r2SCAN+rVV10 predicts that the band of the antisymmetric Si-H stretch of SiH2 bonded to Cl and Sn (one mode per cell) at the reacting site after the step SiH2Cl2(g) → SiH2Cl* + Cl* (at the two atoms of one dimer (bare Si and bare Sn)) on Si(001)-(2×1):H surface (termination intact outside the sites involved) (2.4 nm² cell) (remark: the product may have lower forms) has a mean internuclear distance r of the bonds taking part in the stretch of 1.482 Å and a longitudinal Cartesian force constant between the bonded atoms of 17.0 eV/Å².
r2SCAN+rVV10 predicts that the band of the antisymmetric Mo-Cl stretch of Cl bonded to Mo (one mode per cell) at the reacting site after the step O-MoCl4* + H2O → O-MoCl3(OH)* + HCl (earlier: MoCl5 binds at O-H and loses Cl as HCl) on α-cristobalite SiO2(101) with 4.9 single silanols per nm² (1.6 nm² cell) (remark: the product may have lower forms) has a mean internuclear distance r of the bonds taking part in the stretch of 2.280 Å and a longitudinal Cartesian force constant between the bonded atoms of 12.0 eV/Å².